DFT results

Formula & Case & Method & Remark & Principal ¹¹B hyperfine value (smallest in size) [MHz] & Principal ¹¹B hyperfine value (middle in size) [MHz] & Principal ¹¹B hyperfine value (largest in size) [MHz] & Core-polarization part of the isotropic ¹¹B hyperfine coupling [MHz] \\
\hline
c-BN & C–Be defect pair ($\mathrm{C_{N}}$–$\mathrm{Be_{B}}$), charge -1, spin 1/2, about C3v symmetry, nucleus: B with 1 C at 1.55 Å and 3 N at 1.57 to 1.59 Å, 1.55 Å from the atom with the most spin, mean of 3 alike & HSE06 & in a test radical the isotropic part was over 25% off the all-electron value & -8.13 & -17.1 & -17.7 & 1.21 \\